Simulation summary

Within EAM (force field), PtAgCu2 (C2/m) (remark: without LO-TO splitting) is found to have a maximum zone-center phonon frequency (no LO-TO splitting) of 240 1/cm.
HgCdSe2 (P3m1) (+1.5% shear strain between [1-100] and [0001]) was studied in PET-OMAD-S+D3(BJ) (machine-learned potential) (remark: without LO-TO splitting), where its maximum zone-center phonon frequency (no LO-TO splitting) equals 192 1/cm.
Within rigid-ion Morse (force field), ZnSiO3 (R32) (remark: without LO-TO splitting) is found to have a maximum zone-center phonon frequency (no LO-TO splitting) of 920 1/cm.
MnFe (P4/mmm) (uniaxial [001] strain of +1.6%) was studied in MACE-MPA-0 (machine-learned potential) (remark: without LO-TO splitting), where its maximum zone-center phonon frequency (no LO-TO splitting) equals 132 1/cm.
Within r2SCAN meta-GGA, alpha-PbO2-type tin dioxide (remark: without LO-TO splitting) is found to have a maximum zone-center phonon frequency (no LO-TO splitting) of 744 1/cm. As measured, SnO2 (rutile, P42/mnm) has a highest zone-centre phonon of 777 cm⁻¹ (single crystal, B2g mode).
Within Stillinger-Weber (force field), Zn6Te5Se (P31m) (remark: without LO-TO splitting) is found to have a maximum zone-center phonon frequency (no LO-TO splitting) of 305 1/cm.
Within DFT (PBE), silicon (P63/mmc) (remark: without LO-TO splitting) is found to have a maximum zone-center phonon frequency (no LO-TO splitting) of 250 1/cm. As measured, Si (Fd-3m) has a highest zone-centre phonon of 520 cm⁻¹ (Raman scattering).
HfSiO (P4/nmm) was studied in DFT (PBEsol) (remark: without LO-TO splitting), where its maximum zone-center phonon frequency (no LO-TO splitting) equals 529 1/cm.